Crystal; Space group; Case; Functional; Remark; Result
Cd5S2Se2Te; I-4m2, no. 119; -; PBEsol; -; directional harmonic mean hole mass ⟨1/m_h*⟩⁻¹ 0.165 m₀
barium cadmium phosphide BaCd2P2; P-3m1, no. 164; (0001) plane strained biaxially by -0.8%; PBE; -; "directional harmonic mean hole mass ⟨1/m_h*⟩⁻¹ 0.175 m₀; strain energy per atom 1.191 meV atom⁻¹; mean in-plane stress (negative in compression) -0.909 GPa"
lead strontium titanium oxide PbSrTi2O6; P4/mmm, no. 123; P = 10 GPa; r2SCAN; -; directional harmonic mean hole mass ⟨1/m_h*⟩⁻¹ 0.488 m₀
Pb3STe2; I4/mmm, no. 139; -; PBE; -; directional harmonic mean hole mass ⟨1/m_h*⟩⁻¹ 0.160 m₀
zirconium tetrachloride; P2/c, no. 13; P = 8 GPa; GLLB-SC; doubtful; directional harmonic mean hole mass ⟨1/m_h*⟩⁻¹ 1.236 m₀
scandium indium aluminum nitride ScIn2AlN4; Fmmm, no. 69; -; r2SCAN+D3(BJ)-ATM; doubtful; directional harmonic mean hole mass ⟨1/m_h*⟩⁻¹ 0.679 m₀
cubic perovskite cesium cadmium fluoride; Pm-3m, no. 221; (111) plane strained biaxially by +2%; PBEsol; doubtful; directional harmonic mean hole mass ⟨1/m_h*⟩⁻¹ 1.040 m₀
HgZn3Se2Te2; Pmm2, no. 25; ε_[100] = +0.5%, uniaxial; PBEsol; doubtful: the gap is so narrow that the bands may be inverted; directional harmonic mean hole mass ⟨1/m_h*⟩⁻¹ 0.087 m₀
cubic strontium stannate; Pm-3m, no. 221; ε_[111] = -1%, uniaxial; LDA; -; directional harmonic mean hole mass ⟨1/m_h*⟩⁻¹ 0.976 m₀
CaZnO2; Cm; -; BLYP; -; directional harmonic mean hole mass ⟨1/m_h*⟩⁻¹ 1.071 m₀
tantalum niobium oxide TaNbO5; Pmm2, no. 25; (001) plane strained biaxially by -1%; PBEsol; -; directional harmonic mean hole mass ⟨1/m_h*⟩⁻¹ 1.915 m₀
ordered MgS0.8Te0.2; R3m, no. 160; -; PBEsol; -; directional harmonic mean hole mass ⟨1/m_h*⟩⁻¹ 0.436 m₀